First-principles data

According to RPBE//r²SCAN+rVV10, the reaction Ru(chd)(CO)3 → C9H7O3Ru* + H* (by C-H scission; Ru(chd)(CO)3 = tricarbonyl(1,3-cyclohexadiene)ruthenium) on clean (0001) facet of Ru (surface cell area 1.01 nm²) (remark: r2SCAN+rVV10 missed its lab check on barriers; a lower path may exist) has a ΔE‡ (from the adsorbed state) of 1.18 eV and an apparent barrier (transition state vs. separated reactants) of 0.14 eV.
According to rev-vdW-DF2//r²SCAN+rVV10, the reaction AsH2* + H* → AsH* + H2(g) (elimination from an adsorbed fragment; the group's H leaves with the other site's H, and its As atom bonds to that site) at the two atoms of one dimer (Si-AsH2 and Si-H) on otherwise H-terminated Si(001)-(2×1) (2.36 nm² supercell) (remark: not checked against measurements; a structure isn't fully relaxed) has a forward activation energy of 2.25 eV and an Ea,rev (from adsorbed products) of 1.47 eV.
At the RPBE//r²SCAN+rVV10 level, the reaction C4H9S* → C4H8 + SH* at a full inhibitor layer of butanethiol (bound by BuSH → C4H9S* + ½ H2; 5.9 per nm²) on clean (110) facet of Mo (surface cell area 1.54 nm²) (remark: r2SCAN+rVV10 missed its lab check on layers' densities and losses; a higher saddle may lie on the way) shows a barrier height of 1.70 eV and a maximum barrier from a local minimum on the reaction path of 1.54 eV.
At the ωB97M-V//r²SCAN+rVV10 level, the reaction SiH3CH3(g) → SiH2CH3* + H* (dissociative adsorption; SiH2CH3 goes to the Ge atom and H to the Si atom) at the two atoms of one dimer (bare Si and bare Ge) on otherwise H-terminated Si(001)-(2×1) (2.36 nm² supercell) (remark: r2SCAN+rVV10 missed its lab check on barriers) shows a transition-state energy relative to the adsorbed state of 0.45 eV, an apparent activation energy (TS relative to the separated reactants) of -0.16 eV and a barrier for the reverse reaction of 2.15 eV.
According to ωB97M-V//r²SCAN+rVV10, the reaction O-H* + SiHCl3 → O-SiHCl2* + HCl on a-Si2N2O with mixed termination (1.7 NH2 + 3.4 OH + 3.4 NH per nm²) (surface cell area 1.18 nm²) (remark: r2SCAN+rVV10 missed its lab check on barriers; includes a surface proton's move; its edge-sharing tetrahedra may be unusually reactive; one patch of a glass that a learned potential made; the slab has a lower form) has a ΔE‡ (from the adsorbed state) of 0.38 eV.
At the r²SCAN+rVV10 level, the reaction Ru(PhEt)(Et-chd·H)* + H2 → RuH(PhEt)(Et-chd·H)* + H* (with that H on an atom that held the fragment) on amorphous Al2O3 slab with a coverage of 7.2 OH nm⁻², holding the O-Ru(PhEt)(Et-chd·H)* complex from addition of Ru(PhEt)(Et-chd) to O-H* (surface cell area 1.11 nm²) (remark: not checked against measurements; a lower path may exist; one patch of a glass that a learned potential made; the adsorbed and transition states count from slightly different forms of the surface; the reference surface relaxed to a lower form; the slab has a lower form; the surface rearranged as it relaxed) shows a ΔE‡ (from the adsorbed state) of 0.87 eV.
At the r²SCAN+rVV10 level, the etch step (*N)2(*NH)Si(SH) + HF(g) → (*N)2SiF(SH) + *NH2 (HF breaking the Si-N back bond (to *NH)) on β-Si3N4(0001) slab capped with 6.0 NH2/nm² and 6.0 NH/nm² (cell area 1.50 nm²) (remark: this method missed its lab check on barriers) shows an intrinsic activation barrier (referenced to the adsorbed reactants) of 2.10 eV, an E(TS) − E(separated reactants) of 1.35 eV and a reverse barrier from an intermediate of 0.97 eV.
According to rev-vdW-DF2//r²SCAN+rVV10, the reaction SiH2Cl* → SiH2* + Cl* (decomposition of an adsorbed fragment; the group's Cl moves to a surface Si atom that is three or more bonds from its site, and its Si atom bonds to a surface Si atom that is two bonds from its site) at the two atoms of one dimer (Si-SiH2Cl and Si-Cl) on otherwise clean (2×1)-Si(001) with a lone P atom right below the active site (2.36 nm² supercell) (remark: r2SCAN+rVV10 missed its lab check on barriers; a state with two lone dangling bonds may have a lower, spin-polarized form) has a forward activation energy of 0.40 eV.
At the ωB97M-V//r²SCAN+rVV10 level, the reaction OH* + iPrOH → OiPr* + H2O (iPrOH = isopropanol) on amorphous SiO2 with 4.1 OH per nm² (1.45 nm² cell) (remark: r2SCAN+rVV10 missed its lab check on barriers; one patch of a glass that a learned potential made; the slab has a lower form) shows a ΔE‡ (from the adsorbed state) of 1.59 eV and an apparent barrier (transition state vs. separated reactants) of 0.53 eV.
According to rev-vdW-DF2//r²SCAN+rVV10, the etch step CF3I(g) → CF3 (on 1 O) + I (on 2 Hf) (CF3I breaking its C-I bond) on clean monoclinic HfO2(001) surface (1.06 nm² supercell) (remark: not checked against measurements; the surface is metastable, as it has a lower form) has a ΔE‡ relative to the adsorbed state of 1.58 eV, an energy of the transition state relative to the isolated reactants of 0.99 eV, a reverse activation barrier, Ea,rev of 3.56 eV and an overall barrier height, max(Ej − Ei) for state j after state i of 1.58 eV.
At the HSE06-D3(BJ)//r²SCAN+rVV10 level, the etch step (*Ge)2(*GeH)GeH + MeOH(g) → (*Ge)2(*GeH)Ge(OCH3) + H2(g) (MeOH replacing H) on Ge(100)-(2×1), with one H on each dimer atom (1.28 nm² cell) (remark: r2SCAN+rVV10 missed its lab check on barriers) shows an intrinsic activation barrier (referenced to the adsorbed reactants) of 1.77 eV, an E(TS) − E(separated reactants) of 1.47 eV, an Ea,rev (from adsorbed products) of 1.63 eV and an overall energy barrier (largest increase from any state to a subsequent one, including desorption) of 1.77 eV.
At the rev-vdW-DF2//r²SCAN+rVV10 level, the reaction SiMe2(NMe2)2 → SiMe2(NMe2)* + NMe2* (SiMe2(NMe2)2 = bis(dimethylamino)dimethylsilane) on TiN(100) (clean surface) (surface cell area 1.16 nm²) (remark: r2SCAN+rVV10 missed its lab check on barriers) shows a ΔE‡ (from the adsorbed state) of 0.99 eV and an apparent barrier (transition state vs. separated reactants) of -0.18 eV.
According to optB88-vdW//r²SCAN+rVV10, the reaction C3H9OSi* + H* → C3H10OSi at a full inhibitor layer of (dimethylamino)trimethylsilane (bound by SiMe3(NMe2) + H* → SiC3H9* + C2H7N; 2.8 per nm²) on Cu2O(100) with 5.6 bridging OH per nm² (a model of copper's native oxide) (1.43 nm² cell) (remark: r2SCAN+rVV10 missed its lab check on layers' densities and losses; a lower path may exist; an unconfirmed saddle) has a barrier height of 1.92 eV.
According to RPBE//r²SCAN+rVV10, the ligand transfer O* + COCl2 → O-COCl* + Cl*, which hands Cl to a top Mo atom (originally bonded to 6 O) on bare (010) surface of α-MoO3 (1.29 nm² supercell) (remark: not checked against measurements; the slab may be too thin) has a ΔE‡ relative to the adsorbed state of 2.16 eV, an energy of the transition state relative to the isolated reactants of 2.47 eV, a reverse activation barrier, Ea,rev of 0.85 eV and an overall barrier height, max(Ej − Ei) for state j after state i of 2.47 eV.
According to r²SCAN+rVV10, the reaction MoOCl3* + H2 → MoHCl3(OH)* on AlN(0001) (3 NH2 + 1 NH3 on every four surface Al atoms) with the surface product of N-H* + MoOCl4 → N-MoOCl3* + HCl (surface cell area 1.00 nm²) (remark: not checked against measurements; the polar slab has an unscreened field; the precursor's own reaction is doubtful; the reference surface relaxed to a lower form) has a ΔE‡ (from the adsorbed state) of 2.00 eV, an apparent barrier (transition state vs. separated reactants) of 1.93 eV and a final-state energy with products adsorbed, relative to reactants at infinite separation of 0.58 eV.
According to optB88-vdW//r²SCAN+rVV10, the reaction HfCp2Cl2 → Hf(C5H5)2Cl* + Cl* (HfCp2Cl2 = dichlorobis(cyclopentadienyl)hafnium) on amorphous WO3 with 4.1 OH per nm² (a model of tungsten's native oxide) (1.46 nm² cell) (remark: r2SCAN+rVV10 missed its lab check on barriers; a lower path may exist; one patch of a glass that a learned potential made) has a ΔE‡ (from the adsorbed state) of 0.35 eV and an apparent barrier (transition state vs. separated reactants) of -0.81 eV.
At the r²SCAN on r²SCAN+rVV10 geometries level, the reaction Si-N + H2O → Si-OH + H-N of one molecule with one Si-N bond in non-crystalline Hf2Si2O5N2 (at one 1.69 Å bond picked as typical, with the attacked Si bonded to 3 O and 1 N, and the leaving N to 2 Si and 1 Hf at angles of 121° and 139° to the bond) (remark: barely checked against measurements; a learned potential made the glass; other bonds change too; probably about 0.2 eV too low, to judge by coupled cluster on molecules; the search is unsure in glasses with a metal; includes the molecule's move from another atom, where it may react more easily; the attacked bond doesn't fully break) shows a ΔE‡ relative to the molecule's lowest minimum beside the bond of 2.36 eV.
According to rev-vdW-DF2//r²SCAN+rVV10, the reaction Hf(MeCp)2Me(OMe) → Hf(MeCp)2(OMe)* + Me* (Hf(MeCp)2Me(OMe) = methoxo(methyl)bis(methylcyclopentadienyl)hafnium) at a full inhibitor layer of acetic acid (bound by AcOH → C2H3O2* + ½ H2; 7.4 per nm²) on clean (110) facet of W (surface cell area 1.48 nm²) (remark: not checked against measurements; from a constrained structure, not a true saddle; its electronic state is in doubt) has a ΔE‡ (from the adsorbed state) of 7.31 eV.
According to ωB97M-V//r²SCAN+rVV10, the reaction Ru(CO)3(tmm·H)* + H2 → RuH(CO)3(tmm·H)* + H* (with that H on an atom that held the fragment, and then RuC7H8O3 leaves to the gas) on amorphous Ta2O5 with 4.7 OH per nm², carrying the product of O-H* + Ru(tmm)(CO)3 → O-Ru(CO)3(tmm·H)* (1.27 nm² cell) (remark: not checked against measurements; one patch of a glass that a learned potential made; the slab has a lower form) has a ΔE‡ (from the adsorbed state) of 1.11 eV, an apparent barrier (transition state vs. separated reactants) of 0.73 eV, a final-state energy with products adsorbed, relative to reactants at infinite separation of -0.94 eV, a ΔE_rxn (separated reactants → separated products) of 0.20 eV and an energy of desorption of the volatile product of 1.15 eV.
According to RPBE//r²SCAN+rVV10, the reaction SiHCl3(g) → SiHCl2* + Cl* (dissociative adsorption) at the two atoms of one dimer (bare Si and bare Si) on otherwise H-covered Si(001)-2×1, with one As atom in the nearest like top site that isn't bonded to the site (no H on As, 2.36 nm² cell) (remark: r2SCAN+rVV10 missed its lab check on barriers) has a transition-state energy relative to the adsorbed state of 0.30 eV, an apparent activation energy (TS relative to the separated reactants) of 0.42 eV, a barrier for the reverse reaction of 2.01 eV and an overall kinetic barrier (largest cumulative energy climb between any state and a later one) of 0.42 eV.
According to r²SCAN+rVV10, the reaction NH3(g) → NH2* + H* (dissociative adsorption; NH2 goes to the Ga atom and H to the N atom) at two bonded surface atoms (bare Ga and bare N) on clean Al0.25Ga0.75N(10-10) (1.29 nm² cell) (remark: this method missed its lab check on barriers; one random arrangement of the alloy; the adsorbed state is at another site) has a transition-state energy relative to the adsorbed state of 1.18 eV.